Computed values

Task: estimate the r2SCAN meta-GGA result for HoScOs (Pnma).
Answer: theoretical density 10.42 g cm⁻³, ΔE vs. competing phases -5 meV per atom and density of states at the Fermi energy 0.30 per eV per atom

Q: What does r2SCAN meta-GGA give for the bismuth scandium oxide Bi$_{12}$ScO$_{20}$ (I23)?
A: The theoretical density is 9.07 g cm⁻³, the ΔE vs. competing phases is 47 meV per atom, the cohesive energy per atom is 4.09 eV/atom and the density of states at the Fermi energy is 0.35 per eV per atom.

As measured, AlYO3 (Pnma) has a density of 5.37 g/cm³ (perovskite, single crystal).
Q: What does r2SCAN meta-GGA give for YAP (AlYO$_3$)?
A: The theoretical density is 5.35 g cm⁻³, the ΔE vs. competing phases is -1 meV per atom and the cohesive energy per atom is 6.88 eV/atom.

Q: What does r2SCAN+rVV10 give for the strontium tungsten oxide Sr$_7$W$_4$O$_{19}$ (C2/m)?
A: The theoretical density is 7.01 g cm⁻³, the ΔE vs. competing phases is -14 meV per atom and the cohesive energy per atom is 6.39 eV/atom.

Task: estimate the r2SCAN meta-GGA result for GaCdAsS (R3m).
Answer: theoretical density 5.02 g cm⁻³, ΔE vs. competing phases 12 meV per atom and cohesive energy per atom 3.05 eV/atom

Task: estimate the r2SCAN meta-GGA result for Ta$_4$Al$_3$ intermetallic (P6/mmm).
Answer: theoretical density 11.54 g cm⁻³, ΔE vs. competing phases 60 meV per atom, cohesive energy per atom 6.34 eV/atom and density of states at the Fermi energy 0.68 per eV per atom

Q: What does r2SCAN meta-GGA give for the scandium ruthenium boride ScRuB$_2$ (Pnma)?
A: The theoretical density is 6.22 g cm⁻³, the ΔE vs. competing phases is 22 meV per atom, the cohesive energy per atom is 6.44 eV/atom and the density of states at the Fermi energy is 0.50 per eV per atom.

Q: What does r2SCAN meta-GGA give for the niobium molybdenum boride NbMoB (Cmcm)?
A: The theoretical density is 8.59 g cm⁻³, the ΔE vs. competing phases is 42 meV per atom, the cohesive energy per atom is 6.64 eV/atom and the density of states at the Fermi energy is 0.38 per eV per atom.

Experiment gives Ba (Im-3m) a density of 3594 kg/m³ (293 K) and a cohesive energy of 1.81 eV per atom.
Q: What does r2SCAN+rVV10 give for Ba (Im$\bar{3}$m)?
A: The theoretical density is 3.63 g cm⁻³, the ΔE vs. competing phases is 17 meV per atom, the cohesive energy per atom is 2.23 eV/atom and the density of states at the Fermi energy is 1.14 per eV per atom.

Q: What does r2SCAN meta-GGA give for the strontium calcium oxide Sr$_4$CaO$_5$ (I4/m)?
A: The theoretical density is 4.73 g cm⁻³, the ΔE vs. competing phases is 20 meV per atom and the cohesive energy per atom is 5.35 eV/atom.

Q: What does r2SCAN+rVV10 give for AlGaSbAs (R3m)?
A: The theoretical density is 4.72 g cm⁻³, the ΔE vs. competing phases is 104 meV per atom, the cohesive energy per atom is 3.46 eV/atom and the density of states at the Fermi energy is 0.00 per eV per atom.

Q: What does r2SCAN meta-GGA give for Ni$_3$Au$_4$ intermetallic (I4/mmm)?
A: The theoretical density is 15.74 g cm⁻³, the ΔE vs. competing phases is 87 meV per atom, the cohesive energy per atom is 3.86 eV/atom and the density of states at the Fermi energy is 0.73 per eV per atom.